Computed values

LAK ΔSCF on r2SCAN geometries run on amorphous HfO2 capacitor with TiN(001) electrodes and 5.2 excess O atoms per nm², Ti atom (bonded to 1 O at 2.00 Å and 5 N at 2.07 to 2.21 Å; 2.5 Å from the defect's centre; in the electrode's outer plane) at interstitial H (2.4 Å into the amorphous HfO2 from the electrode's outer plane) in a stack (remark: atoms' shifts narrowly missed their lab check; one small model of the interface; the stack has a lower, rebuilt form) finished: ΔEB(Ti 2p) relative to the same atom in the defect-free system = 0.02 eV
r2SCAN ΔSCF run on anatase (titania), Mg_Ti, charge -2, atom: Ti with 6 O at 1.87 to 2.04 Å, 3.0 Å from the defect (remark: such values missed their lab check, which had only other elements) finished: Ti 2p core-level shift relative to the perfect crystal = -0.29 eV, Ti 2p initial-state CLS vs. defect-free bulk = -0.35 eV, final-state contribution to the Ti 2p core-level shift relative to the perfect crystal = 0.06 eV